Simulation summary

Formula	System	Theory	Remark	Initial-state O 1s binding-energy shift (relative to its element's mean in the defect-free film) [eV]	Initial-state O 1s binding-energy shift (relative to the same atom without the defect) [eV]
amorphous InGaZnO4 cooled from the melt at 270 K/ps	O atom (bonded to 1 In and 2 Ga; 3.75 Å from the defect) at interstitial H (charge -1; as a hydroxyl; nearest metals Zn at 2.5 Å, In at 2.7 Å, Ga at 2.9 Å, In at 3.0 Å and In at 3.0 Å)	r²SCAN	not checked against measurements; a learned potential made the glass; it may ionize in a larger cell; metals trap two of the electrons, and in HSE06 such forms are almost never as stable as charge +1; without the cell's charged background, about 0.2 eV higher per unit of positive charge; with the core hole its sign may differ	0.12	0.03